PBE+rVV10L gives the zirconium platinum sulfide ZrPtS4 (P2/m) an electron effective mass of 0.43 m_0.

WC gives ZrSiO4 (Cmmm) (on the lattice of ZrGeO4) an electron effective mass of 0.49 m_0.

PBEsol gives the scandium indium aluminum nitride Sc2In2Al3N7 (Cm) (remark: doubtful) an electron effective mass of 0.63 m_0.

GLLB-SC predicts that the calcium phosphide Ca3P2 (P-3m1) (+2% uniaxial strain along [11-20], other dimensions held) has an electron effective mass of 0.60 m_0.

PBEsol predicts that the lead hafnium titanium oxide Pb3HfTi2O9 (P4mm) has an electron effective mass of 0.81 m_0.

TASK predicts that TiSn2GeO8 (Cmm2) has an electron effective mass of 1.17 m_0.

PBE predicts that PbNbAsO6 (P312) has an electron effective mass of 0.61 m_0.

PBE predicts that the lithium hafnium fluoride Li2HfF6 (P-31m) (remark: doubtful) has an electron effective mass of 4.20 m_0.

r2SCAN gives the potassium palladium chloride K2PdCl4 (P4/mmm) (+3.6% biaxial strain in the (100) plane) an electron effective mass of 1.14 m_0.

r2SCAN+D4 gives the lithium bismuth oxide LiBiO2 (P4mm) an electron effective mass of 0.92 m_0.

r2SCAN gives cubic CsSnBr3 (Pm-3m) an electron effective mass of 0.13 m_0.

PBE+D3(BJ) predicts that MoSSe (P-6m2) (+6.75% shear strain between [11-20] and [1-100]) has an electron effective mass of 0.65 m_0.